Computed values

compound; space group; system; functional; d_max from Mo to its first coordination shell [Å]; strain along the (010) plane normal [%]
HfMoGe; Pnma, #62; biaxial ε_∥ = +0.5%, (010) plane; r2SCAN meta-GGA; 2.752; -0.574